Computed values

With HSE06 on r2SCAN geometries, we obtain for an In atom (with a share of the trapped electrons; neighbours O at 2.18, 2.27, 2.35 and 2.41 Å; nearest metal Zn at 2.74 Å; 1.62 Å from the defect) at an O vacancy (charge 0; the missing O was bonded to 1 In and 3 Zn; nearest metals In at 1.6 Å, Zn at 1.8 Å, Zn at 2.2 Å, Zn at 2.6 Å and In at 3.2 Å) in InGaZnO4 in the amorphous phase (remark: such values missed their lab check, which had only other elements; a learned potential made the glass) a ¹¹⁵In quadrupolar coupling constant C_Q of -121 MHz and a quadrupole asymmetry parameter η of 0.67.